First-principles data

- ordered Ga0.5Al0.5Sb (P-4m2), Si replacing Ga, alloy with an ordered atomic arrangement: DD-RSH-CAM (remark: spin-orbit coupling matters here, and is left out; a less sure level; this method missed its lab check) (+/0) thermodynamic transition level above the valence band edge 1.01 eV, (+/0) thermodynamic transition level below the conduction band edge 0.15 eV
- Ni2Al3 (P-3m1): r2SCAN K0 145 GPa
- CaF2 (calcium fluoride) (Fm-3m), interstitial Br diffusion, path: the lowest for long-range travel within one plane, charge -1: DD-r2SCAN (remark: not checked against measurements) migration barrier Em 0.33 eV, volume of migration, defined as +∂Em/∂p -6.5 Å3, strain derivative of the migration barrier for biaxial strain in the (001) plane (tensile positive), minimum over orientations -5 meV/%, rate of change of the diffusion barrier with equibiaxial tensile strain in the (001) plane, highest value over orientations 85 meV/%, min. dE_m/dε over orientations (uniaxial stress ∥ [110], tensile ε > 0) -91 meV/%, max. dE_m/dε over orientations (uniaxial stress ∥ [110], tensile ε > 0) 88 meV/%
- PtAl2 intermetallic (Fm-3m), I bound to the Pt vacancy, I coordinated by 8 Al, vacancy formation energy included, I from HI releasing H2, removed Pt referenced to elemental Pt: r2SCAN+rVV10 on rescaled r2SCAN geometries (remark: not checked against measurements) heat of solution without zero-point correction 3.28 eV, energy of solution corrected for zero-point vibrations using r2SCAN frequencies 3.29 eV
- H interstitial near the o-HfO2(100)/a-SiO2 interface, 4.0 Å into the orthorhombic HfO2 from interface 2, bonded to 1 O at charge +1, bonded to 3 Hf at charge -2, Fermi level at the VBM of orthorhombic HfO2, against H2 molecules: r2SCAN (remark: one site in one model; its depth differs with its charge; not checked against measurements) formation energy of the defect with charge q = -2 9.36 eV
- Si vacancy with added H near the interface of HfO2/SiO2 on Si(001), 3.0 Å into the silicon from its upper (001) interface with SiO2 (interface 1): r2SCAN (remark: one site in one model; not checked against measurements) detachment energy of hydrogen as a free atom, with the charge state staying at -2 2.92 eV, E_bind (isolated H atom reference, EF = E_CBM(Si), > 0 if bound) 3.09 eV
- β-Si3N4(0001) surface with 6.0 NH2 and 6.0 NH groups per nm², C atom (in C4H10O2Sb; bonded to 3 H and C; one of 2 alike) of the adsorbed product of the step N-H* + Sb(OEt)3 → N-Sb(OEt)2* + EtOH, adsorption density 0.67 nm⁻²: r2SCAN on r2SCAN+rVV10 geometries (remark: the product may have lower forms) ground-state partial charge on C from Bader analysis 0.01 e, full span of initial-state C 1s XPS shifts within the set of like atoms (highest − lowest) 0.10 eV
- AlN (aluminum nitride), complex of S replacing N and Hf replacing Al, charge 0, spin 1, about C3v symmetry, nucleus: N with 3 Al at 1.84 to 1.86 Å and 1 Hf at 2.10 Å, 2.1 Å from the atom with the most spin, mean of 3 alike: DD-PBE0 on HSE06 geometries a_iso(¹⁴N) -1.34 MHz, nitrogen-14 anisotropic hyperfine parameter (A∥ − a)/2 1.15 MHz, CQ(¹⁴N) -0.97 MHz, ∫(ρ↑ − ρ↓) dV over the atom's Voronoi cell 0.067 electrons
- GaAs (gallium arsenide), Ru replacing Ga, ground-state configuration in each charge state: r2SCAN (remark: the spin is unsure) (0/-) thermodynamic transition level above the valence band edge 0.94 eV, pressure derivative of the (0/-1) level position above the valence-band maximum 10 meV/GPa, pressure coefficient of the (0/-1) transition level relative to the conduction band, as depth below the CBM 100 meV/GPa
- non-crystalline In–Ga–Zn oxide with [In]:[Ga]:[Zn] = 2:1:3, O atom (bonded to 3 In and 1 Zn; 2.91 Å from the defect) at an O vacancy holding one H (charge +1; as H on metal; the missing O was bonded to 3 In; nearest metals In at 2.1 Å, In at 2.2 Å, In at 2.6 Å, Ga at 2.7 Å and Ga at 3.2 Å): r2SCAN (remark: not checked against measurements; a learned potential made the glass; without the cell's charged background, about 0.2 eV higher per unit of positive charge; with the core hole its sign may differ) initial-state O 1s core-level binding energy shift relative to the O average in the defect-free film 0.14 eV, O 1s BE shift (initial state only, same atom, defective minus pristine) 0.10 eV
- clean (10-10) facet of GaN, ordered monolayer of the sulfonic acid C6H6O3S (R-SO3H → RSO3* + H*, R = phenyl, H* on a surface anion), surface density 4.06 molecules per nm², 2 in each cell: rev-vdW-DF2 (remark: not checked against measurements) per-molecule reaction energy ΔEr (from the uncoated surface and gaseous reactant, ΔEr < 0 favorable) -3.65 eV, SAM formation energy per area vs the unfunctionalized surface and gas-phase precursor (favorable when negative) -14.8 eV/nm²
- CH3O on the (0001) surface of ruthenium precovered with 5.9 CH3 species per nm², A = 1.02 nm²: rev-vdW-DF2 (remark: this method missed its lab check on clean surfaces) formation energy taking CH4(g), H2O(g) and H2(g) as reference states 0.71 eV, change in adsorption energy relative to the clean surface (positive = weaker binding) 0.37 eV
- amorphous oxide of Ga and Zn in the atomic ratio 1:2, Ga atom (bonded to 4 O; 2.44 Å from the defect) at interstitial H (charge +1; as a hydroxyl; nearest metals Ga at 2.3 Å, Zn at 2.4 Å, Ga at 2.4 Å, Ga at 2.6 Å and Zn at 2.7 Å): r2SCAN (remark: not checked against measurements; a learned potential made the glass; without the cell's charged background, about 0.2 eV higher per unit of positive charge; with the core hole its sign may differ) initial-state Ga 1s core-level binding energy shift relative to the Ga average in the defect-free film -0.38 eV, Ga 1s BE shift (initial state only, same atom, defective minus pristine) -0.03 eV
- Ge(100)-(2×1), with one H on each dimer atom, after replacing 4.7 H per nm² by F, removal of one surface atom as GeF4(g), 1.28 nm² cell: r2SCAN+rVV10 (remark: not checked against measurements; an upper bound) removal energy at the easiest site found, with any ligands taken from the surface 3.87 eV
- w-ZnS:Mg with Mg at 16.7% of cation sites, stress-free, Zn40Mg8S48 SQS supercell, one configuration: PBEsol (remark: not checked against measurements) static dielectric tensor component ε11 = ε22 at constant strain (3 ∥ c) 8.35, clamped static relative permittivity along the c axis 8.88, optical dielectric constant normal to the c-axis 5.64, optical dielectric constant along the c-axis 5.76
- a single Fe adatom at a close-packed step of Ag(100): transition-state theory on RPBE with r2SCAN+rVV10's prefactor (remark: the same calculation in r2SCAN+rVV10 missed its lab check on barriers; the adatom is metastable, as it's lower once it enters or rearranges the surface; the prefactor is assumed, and may be tenfold off) per-path rate constant for interlayer exchange down the step at 25 °C 5.8e+09 s⁻¹, per-path rate constant for interlayer exchange down the step at 100 °C 2.1e+10 s⁻¹, per-path rate constant for interlayer exchange down the step at 250 °C 9.5e+10 s⁻¹